Calculated properties

CsIr2Sb2 in I4/mmm | r²SCAN+rVV10 (remark: with spin-orbit coupling) | energy above competing phases: 32 meV/atom
SrPt2Bi2 in P21/m | r²SCAN+rVV10 (remark: with spin-orbit coupling) | energy above competing phases: 50 meV/atom